{"formula": "Ru4GdNaP4", "sg": "P4/mmm", "xc": "DFT-r2SCAN", "highest magnetic moment on any atom [μ_B]": 7.05, "saturation magnetic polarisation J_s [T]": 0.00, "magnitude of the spin polarization at the Fermi level [%]": 0.0, "magnetic energy difference ΔE = E_other − E_FM (lowest-energy other order) [meV per magnetic atom]": -2}
{"formula": "FeMn3Sc2", "sg": "Cmcm", "xc": "DFT-r2SCAN", "remark": "the magnetic order is undecided", "highest magnetic moment on any atom [μ_B]": 3.37, "saturation magnetic polarisation J_s [T]": 0.42, "magnitude of the spin polarization at the Fermi level [%]": 1, "magnetic energy difference ΔE = E_other − E_FM (lowest-energy other order) [meV per magnetic atom]": -130}
{"formula": "Ti2FeCo6Ge3", "sg": "Immm", "xc": "DFT-r2SCAN", "highest magnetic moment on any atom [μ_B]": 3.09, "saturation magnetic polarisation J_s [T]": 0.81, "magnitude of the spin polarization at the Fermi level [%]": 100, "magnetic energy difference ΔE = E_other − E_FM (lowest-energy other order) [meV per magnetic atom]": 31}
{"formula": "GdO2H2Br", "sg": "P21/m", "xc": "r²SCAN+rVV10", "highest magnetic moment on any atom [μ_B]": 6.89, "saturation magnetic polarisation J_s [T]": 0.00, "magnetic energy difference ΔE = E_other − E_FM (lowest-energy other order) [meV per magnetic atom]": -1}
{"formula": "MnNa4OF4", "sg": "P4/nmm", "xc": "DFT-r2SCAN", "highest magnetic moment on any atom [μ_B]": 4.14, "saturation magnetic polarisation J_s [T]": 0.00, "magnetic energy difference ΔE = E_other − E_FM (lowest-energy other order) [meV per magnetic atom]": -69}
{"formula": "FeCrP2", "sg": "Pmn21", "xc": "DFT-r2SCAN", "highest magnetic moment on any atom [μ_B]": 1.88, "saturation magnetic polarisation J_s [T]": 0.75, "magnitude of the spin polarization at the Fermi level [%]": 40, "magnetic energy difference ΔE = E_other − E_FM (lowest-energy other order) [meV per magnetic atom]": 12}
{"formula": "RbVF3", "sg": "Fd-3m", "xc": "r²SCAN+U", "highest magnetic moment on any atom [μ_B]": 2.30, "saturation magnetic polarisation J_s [T]": 0.42, "magnetic energy difference ΔE = E_other − E_FM (lowest-energy other order) [meV per magnetic atom]": 1}
{"formula": "Li3Fe3MoO8", "sg": "R-3m", "xc": "r²SCAN+U", "highest magnetic moment on any atom [μ_B]": 3.99, "saturation magnetic polarisation J_s [T]": 1.00, "magnetic energy difference ΔE = E_other − E_FM (lowest-energy other order) [meV per magnetic atom]": -74}
{"formula": "Fe4Ni3Li4O11", "sg": "I4mm", "xc": "r²SCAN+U", "highest magnetic moment on any atom [μ_B]": 3.78, "saturation magnetic polarisation J_s [T]": 0.00, "magnitude of the spin polarization at the Fermi level [%]": 0.0, "magnetic energy difference ΔE = E_other − E_FM (lowest-energy other order) [meV per magnetic atom]": -135}
{"formula": "Cr3Fe2O8", "sg": "P63mc", "xc": "r²SCAN+U", "highest magnetic moment on any atom [μ_B]": 3.94, "saturation magnetic polarisation J_s [T]": 0.00, "magnetic energy difference ΔE = E_other − E_FM (lowest-energy other order) [meV per magnetic atom]": -100}
{"formula": "MnSO5H", "sg": "C2/c", "xc": "PBE+U", "highest magnetic moment on any atom [μ_B]": 3.42, "saturation magnetic polarisation J_s [T]": 0.00, "magnetic energy difference ΔE = E_other − E_FM (lowest-energy other order) [meV per magnetic atom]": -5}
{"formula": "OsMgLi4O6", "sg": "C2", "xc": "DFT-r2SCAN", "remark": "the magnetic order is undecided", "highest magnetic moment on any atom [μ_B]": 0.87, "saturation magnetic polarisation J_s [T]": 0.00, "magnetic energy difference ΔE = E_other − E_FM (lowest-energy other order) [meV per magnetic atom]": -1}